DFT results

We ran r²SCAN on the point defect Hf_Ti in ordered Zr0.5Ti0.5Si (space group Pmn21) (1 in every 8 substituted) (remark: doubtful: it includes the strain energy of another functional's geometry) and found that its substitutional energy is -0.1 eV.
We ran GGA-PBE on the point defect As_Ge (site 2 of 2) in GeSi6 (space group Cm) (1 in every 6 substituted) (remark: doubtful: it relaxed to a cell whose proportions differ from the given one's by over 8%) and found that its substitutional energy is 0.6 eV.
We ran GGA-PBEsol on the point defect Si_As in Ag4SrAsSb (space group R3m) (1 in every 4 substituted) and found that its substitutional energy is 0.7 eV.
When P substituting for S in WS2 (space group P63/mmc) (1 in 16) is calculated with PBE+D3(BJ), the substitutional energy is 1.8 eV.
We ran SCAN on the point defect Ge_Ga in GaAuLi2 (space group F-43m) (1 in every 8 substituted) (remark: doubtful: it includes the strain energy of another functional's geometry) and found that its substitutional energy is 0.0 eV.
When the point defect Zn_In in ordered In0.5Ga0.5Te (space group R-3m) (1 in every 7 substituted) is calculated with optB88-vdW (remark: doubtful: it includes the strain energy of another functional's geometry), the substitutional energy is 0.2 eV.
When Se substituting for Te in SnGeSTe (space group R3m) (1 in 7) is calculated with PET-OMat-S (machine-learned potential), the substitutional energy is -0.3 eV.
We ran r²SCAN on the point defect Ag_Mg (10-fold site) in AlMg4Sb (space group R-3m) (1 in every 16 substituted) (remark: doubtful: it includes the strain energy of another functional's geometry) and found that its substitutional energy is 0.0 eV.
We ran r²SCAN on the point defect Cu_Cd in chalcopyrite CdSiAs2 (space group I-42d) (1 in every 8 substituted) and found that its substitutional energy is 1.0 eV.
We ran GGA-PBEsol on the point defect P_As in ordered Cu2Sb0.5As0.5 (space group P4mm) (1 in every 4 substituted) and found that its substitutional energy is 0.1 eV.
We ran LDA on the point defect N_S (site 3 of 3) in ordered SnS1.5Se0.5 (space group Imm2) (1 in every 12 substituted) (remark: doubtful: it includes the strain energy of another functional's geometry) and found that its substitutional energy is 2.5 eV.
We ran LDA on the point defect Zr_Ti (6-fold site) in Ti3C2Ge (space group P63/mmc) (1 in every 24 substituted) (remark: doubtful: it includes the strain energy of another functional's geometry) and found that its substitutional energy is 0.6 eV.
When the point defect Cd_Al in Al4CuPt (space group I422) (1 in every 16 substituted) is calculated with GGA-PBEsol (remark: doubtful: it includes the strain energy of another functional's geometry), the substitutional energy is 0.6 eV.
We ran PBEsol+D3 on the point defect Sn_Al in ordered Ga0.75Al0.25As (space group I222) (+0.5% (100) epitaxial strain, dopant fraction 1/4) (remark: doubtful: it includes the strain energy of another functional's geometry) and found that its substitutional energy is 1.5 eV.
When the point defect I_S in zinc blende ZnS (1 in every 16 substituted) is calculated with GGA-PBE (remark: doubtful: it includes the strain energy of another functional's geometry), the substitutional energy is 2.6 eV.
We ran TPSS on the point defect Au_Ag in GaMg2AgS4 (space group Pmn21) (1 in every 4 substituted) (remark: doubtful: it includes the strain energy of another functional's geometry) and found that its substitutional energy is 0.7 eV.
We ran SevenNet-0 (machine-learned potential) on Al substituting for Zn in InGaZnO4 (space group R3m) (1 in 7) and found that its substitutional energy is -3.3 eV.
When the point defect I_Se in antifluorite Li2Se (1 in every 16 substituted) is calculated with LDA, the substitutional energy is 1.8 eV.
We ran GGA-PBEsol on the point defect P_O (next to 4 Mg and 2 Zn) in ZnCrMg6O8 (space group P4/mmm) (1 in every 16 substituted) (remark: doubtful) and found that its substitutional energy is 5.9 eV.
When the point defect Ge_As in AlInAsSb (space group R3m) (1 in every 7 substituted) is calculated with optB88-vdW (remark: doubtful: it includes the strain energy of another functional's geometry), the substitutional energy is 0.7 eV.
We ran GGA-PBEsol on the point defect Zn_Ga in AlGaIn2Sb4 (space group Pmm2) (1 in every 4 substituted) (remark: doubtful) and found that its substitutional energy is 0.3 eV.
When Se substituting for Sb (site 1 of 4) in Ga3AlSb4 (space group P3m1) (1 in 16) is calculated with MACE-MPA-0 (machine-learned potential), the substitutional energy is -0.3 eV.
When the point defect Bi_Te in HgCdSTe (space group R3m) (1 in every 7 substituted) is calculated with PET-OMat-S (machine-learned potential), the substitutional energy is 1.6 eV.
We ran r²SCAN on the point defect Sb_Ta in TaZrTe4 (space group P-3m1) (1 in every 4 substituted) (remark: doubtful: it includes the strain energy of another functional's geometry) and found that its substitutional energy is 0.8 eV.